Simulation summary

formula & space group & system & theory & result \\
\hline
CuAu-ordered GaAlAs2 & P-4m2 & Au on Ga's site, an ordered alloy & r2SCAN meta-GGA & closest gold–arsenic distance, charge state 0 2.50 Å; off-center displacement of Au (charge state 0) 0.09 Å; closest gold–arsenic distance, charge state -1 2.51 Å; off-center displacement of Au (charge state -1) 0.05 Å; closest gold–arsenic distance, charge state -2 2.51 Å; off-center displacement of Au (charge state -2) 0.06 Å \\
zinc-blende AlAs & F-43m & Au on Al's site & DD-RSH-CAM & closest gold–arsenic distance, charge state +1 2.49 Å; off-center displacement of Au (charge state +1) 0.12 Å; closest gold–arsenic distance, charge state -1 2.50 Å; off-center displacement of Au (charge state -1) 0.09 Å; closest gold–arsenic distance, charge state -2 2.48 Å; off-center displacement of Au (charge state -2) 0.15 Å \\